First-principles data

Crystal  Case  Method  Remark  Result
ligand dissociation AlH(acac)* → acac* + AlH* on the (111) facet of Cu  acac: acetylacetonate  rev-vdW-DF2  -  length of the breaking Al-O bond in the transition state 3.46 Å; TS imaginary mode frequency with a frozen slab (absolute value) 39 cm⁻¹; net Bader charge of the adsorbate at the transition state 0.16 e; ZPVE correction to the forward barrier height -0.07 eV
loss of the acetylacetonate ligand from Al(N(CH3)2)(acac)* to give Al(N(CH3)2)* and acac* on Al/Sc-terminated Al3Sc(111)  acac: acetylacetonate  rev-vdW-DF2  DFT didn't follow the whole path  length of the breaking Al-O bond in the transition state 2.55 Å; TS imaginary mode frequency with a frozen slab (absolute value) 67 cm⁻¹; net Bader charge of the adsorbate at the transition state -2.46 e; ZPVE correction to the forward barrier height -0.09 eV
surface reaction AlO(ads) → Al(ads) + O(ads) on Mo(110)  -  rev-vdW-DF2  the saddle has no imaginary mode on a rigid slab  length of the breaking Al-O bond in the transition state 2.72 Å; net Bader charge of the adsorbate at the transition state -0.61 e; ZPVE correction to the forward barrier height -0.01 eV
reaction Al(hfac)(CH3)* → Al(CH3)* + hfac* on Al-terminated θ-CuAl2(001)  hfac: hexafluoroacetylacetonate  rev-vdW-DF2  the saddle has no imaginary mode on a rigid slab; the barrier may be too low, as DFT didn't follow the whole path  length of the breaking Al-O bond in the transition state 2.80 Å; ZPVE correction to the forward barrier height 0.00 eV
surface step [AlH2(acac)]_ads → [AlH2]_ads + [acac]_ads on the Al/Co-terminated (110) facet of CoAl  acac: acetylacetonate  rev-vdW-DF2  a much lower path may exist  length of the breaking Al-O bond in the transition state 2.01 Å; TS imaginary mode frequency with a frozen slab (absolute value) 76 cm⁻¹; net Bader charge of the adsorbate at the transition state -1.10 e; ZPVE correction to the forward barrier height -0.09 eV
the reaction AlH(acac)* → AlH* + acac* on Al/Ir-terminated IrAl(110)  acac: acetylacetonate  rev-vdW-DF2  the saddle has no imaginary mode on a rigid slab; the surface itself rearranges; the barrier may be far too high, as the path may not begin at the reactant's lowest pose  length of the breaking Al-O bond in the transition state 2.74 Å; net Bader charge of the adsorbate at the transition state -0.66 e; ZPVE correction to the forward barrier height -0.07 eV
reaction Al(acac)Cl* → AlCl* + acac* on Al-terminated RuAl(100)  acac: acetylacetonate  rev-vdW-DF2  -  length of the breaking Al-O bond in the transition state 3.17 Å; TS imaginary mode frequency with a frozen slab (absolute value) 51 cm⁻¹; net Bader charge of the adsorbate at the transition state -1.61 e; ZPVE correction to the forward barrier height -0.05 eV
the reaction Al(acac)I* → AlI* + acac* on Al/Ni-terminated NiAl(110)  acac: acetylacetonate  rev-vdW-DF2  -  length of the breaking Al-O bond in the transition state 2.52 Å; TS imaginary mode frequency with a frozen slab (absolute value) 75 cm⁻¹; net Bader charge of the adsorbate at the transition state -0.44 e; ZPVE correction to the forward barrier height -0.04 eV
the reaction Al(CH3CH(CH3)O)* → Al* + CH3CH(CH3)O* on Al-terminated Al3Ti(110)  -  rev-vdW-DF2  -  length of the breaking Al-O bond in the transition state 2.03 Å; TS imaginary mode frequency with a frozen slab (absolute value) 20 cm⁻¹; net Bader charge of the adsorbate at the transition state -0.70 e; ZPVE correction to the forward barrier height -0.03 eV
transfer of one CH3CH(CH3)O ligand from adsorbed Al(CH3CH(CH3)O)Cl2 to the Al-terminated γ-TiAl(110) surface to leave adsorbed AlCl2  -  rev-vdW-DF2  -  length of the breaking Al-O bond in the transition state 2.59 Å; TS imaginary mode frequency with a frozen slab (absolute value) 208 cm⁻¹; net Bader charge of the adsorbate at the transition state -1.61 e; ZPVE correction to the forward barrier height -0.04 eV
Al(CH3O)Cl2(a) → AlCl2(a) + CH3O(a) at the Al-terminated Al3Ta(110) surface  -  rev-vdW-DF2  -  length of the breaking Al-O bond in the transition state 2.66 Å; TS imaginary mode frequency with a frozen slab (absolute value) 172 cm⁻¹; net Bader charge of the adsorbate at the transition state -1.30 e; ZPVE correction to the forward barrier height -0.03 eV
reaction Al(acac)(CH3)2* → Al(CH3)2* + acac* on Rh(111)  acac: acetylacetonate  rev-vdW-DF2  -  length of the breaking Al-O bond in the transition state 2.63 Å; TS imaginary mode frequency with a frozen slab (absolute value) 120 cm⁻¹; net Bader charge of the adsorbate at the transition state 0.44 e; ZPVE correction to the forward barrier height -0.03 eV
surface step [AlH(acac)]_ads → [AlH]_ads + [acac]_ads on the Al/Rh-terminated (110) facet of RhAl  acac: acetylacetonate  rev-vdW-DF2  the saddle has no imaginary mode on a rigid slab; DFT didn't follow the whole path  length of the breaking Al-O bond in the transition state 2.58 Å; net Bader charge of the adsorbate at the transition state -0.84 e; ZPVE correction to the forward barrier height -0.10 eV